{"formula": "Cd2 Cl7 K3", "sg": "I4/mmm", "xc": "r2SCAN+rVV10", "remark": "doubtful", "directionally averaged hole effective mass (harmonic mean) [mₑ]": 1.785}
{"formula": "In1 Te1", "sg": "Fm-3m", "case": "(111) biaxial strain, ε = +2.4%", "xc": "HSE06", "remark": "doubtful: the k-mesh, or the interpolation on it, may be too coarse", "frequency of the lowest Γ-point optical mode (negative values denote imaginary frequencies) [cm⁻¹]": 71.09}
{"formula": "ordered Cs0.5Rb0.5AlS2", "sg": "C2", "xc": "PBE0", "calculated bandgap [eV]": 5.10}
{"formula": "Mg2 Rh1", "sg": "P-3m1", "xc": "r²SCAN", "ρλ figure of merit for c-axis transport [10⁻¹⁶ Ω m²]": 12.81}
{"formula": "wurtzite BeO", "case": "shear strain of +3.6% between the [11-20] and [0001] directions", "xc": "PBEsol", "remark": "without LO-TO splitting", "ω_max(Γ) [cm⁻¹]": 873, "experiment": "unstrained BeO (bromellite, P63mc): highest zone-centre phonon = 1097 cm⁻¹ (Raman)"}
{"formula": "ScVO4", "sg": "P2/c", "case": "-0.8% uniaxial strain along [010]", "xc": "r²SCAN", "remark": "doubtful: two programs disagree under PBEsol", "total (electronic + ionic) dielectric constant": 40.9}
{"formula": "antiperovskite Sc3InN", "sg": "Pm-3m", "case": "-3% uniaxial strain along [111], other dimensions held", "xc": "r²SCAN", "average distance from each atom to its closest neighbor [Å]": 2.382, "shortest bond length from Sc to its first coordination sphere [Å]": 2.205, "maximum first-shell bond length around scandium [Å]": 2.205}
{"formula": "Ga3 Ru2", "sg": "I4/mmm", "case": "uniaxial ε_[100] = +1.5%, ε⊥ = 0", "xc": "MACE-MPA-0 (machine-learned potential)", "frequency of the lowest Γ-point optical mode (negative values denote imaginary frequencies) [cm⁻¹]": 92.33}